Simulation summary

Crystal, Space group, Case, Method, Remark, Net spin moment of the cell [μB], Largest spin moment on one atom [μB]
Ga4SSe2Te, No. 156, "Br_S, 1 of 4 replaced", PBE+D3(BJ), doubtful, 0.445, 0.031
θ-Al2O3, C2/m, "F substituting for O (site 2 of 3), 8.33% F", PBE, -, 1, 0.062
AsSSb3Se3Te2, No. 8, "Ti_Sb (next to 2 S, 2 Se and 1 Te), 1 of 9 replaced", PBEsol, -, 0.932, 0.554
willemite-II silicon nitride, No. 220, "Al_Si, 1 of 12 replaced", PBEsol, -, 1, 0.061